Within DFT-r2SCAN, La4CoPd3 in Pmm2 is found to have a Vzz at the Co nucleus of 4.39 ×10²¹ V/m², an electric field gradient asymmetry η at the cobalt nucleus of 0.46, a magnitude of the Co quadrupole coupling constant of 44.6 MHz and a highest NQR transition frequency for Co of 9.34 MHz.

Li2AcReN4 in Pmn2_1 was studied in DFT-r2SCAN, where its average volume per atom equals 13.7 A^3/atom.

Ba3In2As4 in C2/c was studied in r2SCAN+rVV10, where its elastic stiffness constant C44 equals 17.7 GPa, its elastic stiffness constant C55 equals 20.2 GPa, its elastic stiffness constant C66 equals 22.5 GPa, its elastic stiffness constant C15 equals 2.9 GPa, its elastic stiffness constant C25 equals -0.8 GPa and its elastic stiffness constant C35 equals -8.1 GPa.

SrLa4Sb5 in Immm was studied in r2SCAN+rVV10, where its mean energy of the filled antimony 5p states measured from the Fermi level equals -1.13 eV.

Within DFT-r2SCAN, FrLa3F10 in Fm-3m is found to have a calculated energy gap of 7.12 eV.

VSbTe4 in C2/m was studied in r2SCAN+rVV10, where its 3d-projected local density of states at the Fermi level per eV per vanadium atom equals 0.40, its 5s-projected local density of states at the Fermi level per eV per antimony atom equals 0.13, its 5p-projected local density of states at the Fermi level per eV per antimony atom equals 0.065, its 5s-projected local density of states at the Fermi level per eV per tellurium atom equals 0.006 and its 5p-projected local density of states at the Fermi level per eV per tellurium atom equals 0.39.

BaRhBiSb in Cmcm was studied in r2SCAN+rVV10 (remark: metallic, and in good metals electrons carry most of the heat), where its bulk/shear modulus ratio equals 2.28, its longitudinal elastic wave velocity (vl) equals 3.52 km s⁻¹, its shear wave velocity equals 1.85 km s⁻¹, its mean sound velocity vm equals 2.07 km s⁻¹, its θ_Debye equals 203 K and its κ_min equals 0.43 W/m-K.

Sr2RhAuAl4 in Amm2 was studied in DFT-r2SCAN, where its elastic stiffness constant C44 equals 25.2 GPa, its elastic stiffness constant C55 equals 28.4 GPa and its elastic stiffness constant C66 equals 61.5 GPa.

Within r2SCAN+rVV10 shifted to the HSE06 gap, Rb2LiAmBr6 in Fm-3m is found to have a zero-frequency electronic refractive index of 1.75, an electronic part of the relative permittivity (εel) of 3.07, a refractive index at a wavelength of 589 nm of 1.81, a direct absorption edge (α = 1 μm⁻¹) of 2.53 eV, a calculated absorption onset energy minus bandgap of 0.09 eV and a direct absorption edge (α = 10 μm⁻¹) of 2.70 eV.

Ti2CuIn in I4/mmm was studied in DFT-r2SCAN, where its bulk elastic modulus equals 117 GPa.

Sr2Au2Zn in C2/m was studied in DFT-r2SCAN, where its color coordinate L* equals 80, its a* equals 4, its CIELAB yellow-blue coordinate b* equals 2 and its metric chroma C*ab equals 5.

Within r2SCAN+rVV10, Ba2Pt in P-3m1 is found to have a ρλ product along the least favorable axis of 37.5 ×10⁻¹⁶ Ω m².